compound & symmetry & functional & formation energy [eV/atom] \\
\hline
beta-CsBiS2 & P21/c & r2SCAN+rVV10 & -0.88 \\